tetragonal InBi2O4Br [P4/mmm]
functional: r2SCAN
cell volume per atom: 16.9 Å3/atom

tetragonal Pt2RhMg [P4/mmm]
functional: r2SCAN
cell volume per atom: 14.8 Å3/atom

orthorhombic ZnPd3Y4 [Pmm2]
functional: r2SCAN
cell volume per atom: 22.6 Å3/atom

cubic GaWNb6 [Pm-3]
functional: r2SCAN
cell volume per atom: 17.4 Å3/atom

triclinic IBr4 [P1]
functional: r2SCAN+rVV10
cell volume per atom: 35.5 Å3/atom

KHgBr [P4/nmm]
functional: r2SCAN+rVV10
cell volume per atom: 34.0 Å3/atom

orthorhombic Ca2BaSi6 [Immm]
functional: r2SCAN
cell volume per atom: 23.4 Å3/atom

monoclinic CoPSe [P21/c]
functional: r2SCAN
cell volume per atom: 14.9 Å3/atom

Y3Hf3CoTe2 [P-62m]
functional: r2SCAN
cell volume per atom: 23.7 Å3/atom

BaSrGa [C2/m]
functional: r2SCAN
cell volume per atom: 40.4 Å3/atom

orthorhombic NbHfGe [Pnma]
functional: r2SCAN
cell volume per atom: 18.2 Å3/atom

tetragonal Au6PdCr [P4/mmm]
functional: r2SCAN
cell volume per atom: 17.0 Å3/atom

orthorhombic CoSrF4 [Ama2]
functional: r2SCAN+U
cell volume per atom: 14.2 Å3/atom

triclinic Hg2TlRbBr8 [P-1]
functional: r2SCAN+rVV10
cell volume per atom: 34.0 Å3/atom

triclinic CeTlH2Br8 [P-1]
functional: r2SCAN+rVV10
cell volume per atom: 30.7 Å3/atom

monoclinic NpCaLi2Te4 [P2/m]
functional: r2SCAN+rVV10
cell volume per atom: 29.0 Å3/atom